Calculated properties

- CsYIn2Br6 (R3, rhombohedral): GGA-PBEsol incompressibility 13 GPa
- CaZnAgGa (F-43m, cubic), lattice parameters set to CaMgAgGa values: HSE computed band gap 0.0 eV
- Ni3PtAl4 (Pmmm, orthorhombic), lattice parameters set to Ru3PtAl4 values: HSE12s DOS near E_F (about ±0.2 eV) 0.266 states/eV per atom
- Ru2Ni3Ag (P4/mmm, tetragonal): GGA-PBEsol frequency of the lowest Γ-point optical mode (negative values denote imaginary frequencies) 90.30 cm-1